Calculated properties

Within r2SCAN+rVV10, one selenium atom on free-standing monolayer hexagonal BN with a Stone–Wales defect (penetration transition state, optimized defect has two distinct faces, one denoted upper) (remark: bonds of the sheet break open; new bonds form within the sheet; the atom heals the defect) is found to have a computed HOMO–LUMO gap at the Γ point in a periodic sheet of 72 atoms of 4.11 eV.